DFT results

Task: estimate the hybrid DFT (HSE06) result for a Hf substitutional on Al complexed with an Al vacancy (Hf(Al)–V(Al)) in corundum (Al2O3) (charge +1, spin 3/2, about C1 symmetry, nucleus: O with 3 Al at 1.87 to 1.95 Å, with the most spin) (remark: the ground state is unsure).
Answer: a_iso(¹⁷O) -16.8 MHz, uniaxial hyperfine constant b of the oxygen-17 nucleus (A∥ = a + 2b) -41.2 MHz, electric quadrupole interaction constant eQV_zz/h of O-17 -13.3 MHz, η_EFG 0.19, Voronoi spin population of the atom 0.804 electrons and s-projected spin magnetization within the atom's PAW sphere 0.012 electrons

Task: estimate the PBEsol on HSE06 geometries result for Si on Hf's site next to Zr on Hf's site in HfO2 in Pca21 (charge +1, spin 1/2, about C1 symmetry, nucleus: O with 1 Si at 1.87 Å and 2 Hf at 2.10 to 2.23 Å, 2.22 Å from the atom with the most spin) (remark: the electron may be partly the host's own).
Answer: a_iso(¹⁷O) -37.3 MHz, uniaxial hyperfine constant b of the oxygen-17 nucleus (A∥ = a + 2b) -47.1 MHz, electric quadrupole interaction constant eQV_zz/h of O-17 -3.47 MHz and Voronoi spin population of the atom 0.296 electrons

Q: What does PBEsol on HSE06 geometries give for a C substitutional on O complexed with a Ti substitutional on Ga (C(O)–Ti(Ga)) in monoclinic Ga2O3 (charge 0, spin 1/2, on the Ga site with 6 O at a mean 2.00 Å and the O site with 3 Ga at a mean 1.87 Å, about Cs symmetry, nucleus: O with 2 Ga at 1.85 to 2.00 Å and 1 Ti at 1.92 Å, 2.89 Å from the atom with the most spin, mean of 2 alike) (remark: this charge is never the stable one)?
A: The a_iso(¹⁷O) is -0.63 MHz, the uniaxial hyperfine constant b of the oxygen-17 nucleus (A∥ = a + 2b) is -3.99 MHz and the Voronoi spin population of the atom is 0.024 electrons.

Q: What does PBEsol on HSE06 geometries give for Al on Zr's site next to Cl on O's site in monoclinic ZrO2 in P21/c (charge +1, spin 1/2, on the O site with 3 Zr at a mean 2.09 Å, about C1 symmetry, nucleus: O with 3 Zr at 2.06 to 2.17 Å, 2.65 Å from the atom with the most spin) (remark: this charge is never the stable one)?
A: The a_iso(¹⁷O) is -6.83 MHz, the uniaxial hyperfine constant b of the oxygen-17 nucleus (A∥ = a + 2b) is -15.7 MHz and the Voronoi spin population of the atom is 0.102 electrons.

Task: estimate the r2SCAN on HSE06 geometries result for a Ti substitutional on Hf complexed with an Y substitutional on Zr (Ti(Hf)–Y(Zr)) in ZrHfO4 in Pc, no. 7 (polar orthorhombic phase, Hf and Zr in alternate (001) planes, charge 0, spin 1/2, about C1 symmetry, nucleus: O with 2 Hf at 2.07 to 2.12 Å, 1 Zr at 2.21 Å and 1 Y at 3.02 Å, 2.78 Å from the atom with the most spin) (remark: a lower, rearranged state exists; in a test radical the isotropic part was over 25% off the all-electron value).
Answer: a_iso(¹⁷O) -6.99 MHz and uniaxial hyperfine constant b of the oxygen-17 nucleus (A∥ = a + 2b) -6.17 MHz

Q: What does hybrid DFT (HSE06) give for Si on La's site next to a vacancy of O in hexagonal La2O3 in P-3m1 (charge 0, spin 1/2, on the O site with 4 La at a mean 2.39 Å, about Cs symmetry, nucleus: O with 4 La at 2.36 to 2.41 Å, 4.66 Å from the atom with the most spin) (remark: this charge is never the stable one)?
A: The a_iso(¹⁷O) is -1.83 MHz, the uniaxial hyperfine constant b of the oxygen-17 nucleus (A∥ = a + 2b) is -1.67 MHz, the Voronoi spin population of the atom is 0.027 electrons and the site-projected net spin of p character (PAW sphere) is 0.007 electrons.